P4/nmm HfSiS(001) on Fm-3m RbCl(100) was studied in r²SCAN+rVV10 (remark: this method failed a lab check: work of separation), where its work of interfacial separation equals 0.220 J/m².